{"compound": "gaseous Ru(CO)(N2)⁻", "system": "doublet, anion of: carbonyl(dinitrogen)ruthenium", "method": "ωB97X-D3(BJ)", "Ru–C distance [angstrom]": 1.840, "Ru–N interatomic distance (central atom to ligand) [angstrom]": 1.967, "angle C-Ru-N [deg]": 179}
{"compound": "TiN(111) surface with a full O monolayer at bulk-continuation N sites, one in three O present as O-H", "system": "reaction Mo(MeCp)(CO)2(NO) → Mo(MeCp)(CO)(NO)* + CO (Mo(MeCp)(CO)2(NO) = dicarbonyl(methylcyclopentadienyl)(nitrosyl)molybdenum), 0.93 nm² cell, gas at 10 Pa", "method": "transition-state theory on r2SCAN+rVV10", "remark": "this method missed its lab check on sticking probabilities; with estimated vibrations", "log10 of the prefactor of the reaction from the adsorbed state in s⁻¹ at 250 °C": 12.3, "decadic logarithm of the rate coefficient in s⁻¹ for reaction out of the adsorbed state at 250 °C": -4.3}
{"compound": "near-interface Ge vacancy in SiO2/Si0.75Ge0.25(001) (Si0.75Ge0.25 pseudomorphic to Si)", "system": "6.3 Å into the Si0.75Ge0.25 from interface 1, at a site bonded to 1 Ge + 3 Si", "method": "HSE06 hybrid DFT", "remark": "one site in one model", "net spin magnetic moment in charge state -1 [μ_B]": 1, "shortest Si-Si distance across the vacancy in charge state -1 [angstrom]": 2.78, "highest Hirshfeld atomic spin density, on Si, q = -1 [μ_B]": 0.45}
{"compound": "SiH(CH3)2 on the (111) surface of platinum", "method": "r2SCAN+rVV10//rev-vdW-DF2", "remark": "the same calculation in rev-vdW-DF2 missed its lab check; some starts fell apart, so it may be short-lived", "formation energy w.r.t. CH4(g) + SiH4(g) + H2(g) [eV]": -1.22}